We ran r2SCAN on Ti6Be23 (space group Fm-3m) and found that its mean Bader basin volume (Ti) is 11.6 Å³ and its mean Bader basin volume (Be) is 5.8 Å³.
We ran r2SCAN+U on gadolinium orthoferrite perovskite and found that its mean Bader basin volume (Gd) is 13.9 Å³, its mean Bader basin volume (Fe) is 7.3 Å³ and its mean Bader basin volume (O) is 12.1 Å³.
We ran r2SCAN on monocalcium aluminate (space group P21, #4) and found that its mean Bader basin volume (Ca) is 12.7 Å³, its mean Bader basin volume (Al) is 3.5 Å³ and its mean Bader basin volume (O) is 17.4 Å³.
When Ag2GeBr4 (space group Fdd2, #43) is calculated with r2SCAN+rVV10, the mean Bader basin volume (Ag) is 20.1 Å³, the mean Bader basin volume (Ge) is 17.6 Å³ and the mean Bader basin volume (Br) is 32.4 Å³.
When Sc6PtSn2 (space group P-62m) is calculated with r2SCAN, the mean Bader basin volume (Sc) is 13.8 Å³, the mean Bader basin volume (Pt) is 40.0 Å³ and the mean Bader basin volume (Sn) is 40.9 Å³.
When K2EuMgSb2 (space group Pmc21, #26) is calculated with r2SCAN+rVV10, the mean Bader basin volume (K) is 23.3 Å³, the mean Bader basin volume (Eu) is 23.7 Å³, the mean Bader basin volume (Mg) is 8.6 Å³ and the mean Bader basin volume (Sb) is 57.8 Å³.
When MgSnF4 (space group C2, #5) is calculated with r2SCAN+rVV10, the mean Bader basin volume (Mg) is 4.5 Å³, the mean Bader basin volume (Sn) is 21.2 Å³ and the mean Bader basin volume (F) is 14.1 Å³.
When Na2CdUCl8 (space group P2/m) is calculated with r2SCAN+U, the mean Bader basin volume (Na) is 9.4 Å³, the mean Bader basin volume (Cd) is 17.2 Å³, the mean Bader basin volume (U) is 19.1 Å³ and the mean Bader basin volume (Cl) is 34.1 Å³.
We ran r2SCAN+rVV10 on C17H13BrN4O2S (space group P-1, #2) and found that its mean Bader basin volume (C) is 9.6 Å³, its mean Bader basin volume (H) is 5.6 Å³, its mean Bader basin volume (O) is 16.7 Å³, its mean Bader basin volume (N) is 14.2 Å³, its mean Bader basin volume (S) is 24.1 Å³ and its mean Bader basin volume (Br) is 35.7 Å³.
We ran r2SCAN+U on BaBiCoO4 (space group P-1, #2) and found that its mean Bader basin volume (Ba) is 26.4 Å³, its mean Bader basin volume (Bi) is 25.7 Å³, its mean Bader basin volume (Co) is 9.1 Å³ and its mean Bader basin volume (O) is 16.6 Å³.
When Nb12MnAl3 (space group Pmmm, #47) is calculated with r2SCAN, the mean Bader basin volume (Nb) is 17.8 Å³, the mean Bader basin volume (Mn) is 16.1 Å³ and the mean Bader basin volume (Al) is 15.6 Å³.
We ran r2SCAN on HfZrSi2 (space group Amm2) and found that its mean Bader basin volume (Hf) is 15.0 Å³, its mean Bader basin volume (Zr) is 14.7 Å³ and its mean Bader basin volume (Si) is 19.6 Å³.
When Y2WMnSi2C (space group Cm, #8) is calculated with r2SCAN, the mean Bader basin volume (Y) is 14.9 Å³, the mean Bader basin volume (W) is 18.4 Å³, the mean Bader basin volume (Mn) is 12.9 Å³, the mean Bader basin volume (Si) is 21.5 Å³ and the mean Bader basin volume (C) is 14.5 Å³.
When Hg2TaV2S6 (space group P-1, #2) is calculated with r2SCAN+rVV10, the mean Bader basin volume (Hg) is 33.9 Å³, the mean Bader basin volume (Ta) is 11.7 Å³, the mean Bader basin volume (V) is 9.0 Å³ and the mean Bader basin volume (S) is 24.5 Å³.
When Zn2PtO4 (space group P4322, #95) is calculated with r2SCAN, the mean Bader basin volume (Zn) is 9.8 Å³, the mean Bader basin volume (Pt) is 12.3 Å³ and the mean Bader basin volume (O) is 11.5 Å³.
We ran r2SCAN+rVV10 on NaTlSrCl6 (space group P-31c, #163) and found that its mean Bader basin volume (Na) is 9.7 Å³, its mean Bader basin volume (Tl) is 17.6 Å³, its mean Bader basin volume (Sr) is 19.0 Å³ and its mean Bader basin volume (Cl) is 33.9 Å³.
We ran r2SCAN+rVV10 on ZrOSCl6 (space group P21/c, #14) and found that its mean Bader basin volume (Zr) is 11.7 Å³, its mean Bader basin volume (O) is 15.8 Å³, its mean Bader basin volume (S) is 13.1 Å³ and its mean Bader basin volume (Cl) is 31.3 Å³.
When Ta3Te4S2 (space group P3m1, #156) is calculated with r2SCAN+rVV10, the mean Bader basin volume (Ta) is 15.0 Å³, the mean Bader basin volume (Te) is 32.1 Å³ and the mean Bader basin volume (S) is 27.2 Å³.
When Fe2Rh3Ir4 (space group C2/m, #12) is calculated with r2SCAN, the mean Bader basin volume (Fe) is 10.2 Å³, the mean Bader basin volume (Rh) is 14.2 Å³ and the mean Bader basin volume (Ir) is 15.3 Å³.
When Pa3PuN7 (space group Cmcm, #63) is calculated with r2SCAN, the mean Bader basin volume (Pa) is 16.2 Å³, the mean Bader basin volume (Pu) is 15.1 Å³ and the mean Bader basin volume (N) is 13.0 Å³.
We ran r2SCAN on LiCuCO3 (space group Ibca, #73) and found that its mean Bader basin volume (Li) is 3.2 Å³, its mean Bader basin volume (Cu) is 14.5 Å³, its mean Bader basin volume (C) is 2.9 Å³ and its mean Bader basin volume (O) is 14.4 Å³.
When MnCoAs2 (space group P-3m1, #164) is calculated with r2SCAN, the mean Bader basin volume (Mn) is 11.4 Å³, the mean Bader basin volume (Co) is 11.0 Å³ and the mean Bader basin volume (As) is 19.7 Å³.
We ran r2SCAN on Ba4GaAl3 (space group Pmm2) and found that its mean Bader basin volume (Ba) is 34.8 Å³, its mean Bader basin volume (Ga) is 42.2 Å³ and its mean Bader basin volume (Al) is 38.8 Å³.
We ran r2SCAN on BaAuSi (space group P213, #198) and found that its mean Bader basin volume (Ba) is 27.7 Å³, its mean Bader basin volume (Au) is 30.6 Å³ and its mean Bader basin volume (Si) is 21.1 Å³.